| Crystal | Space group | Functional | Formation energy [eV per atom] |
|---|---|---|---|
| monoclinic HgMg₂Te₃ | Cc | r2SCAN meta-GGA | -0.76 |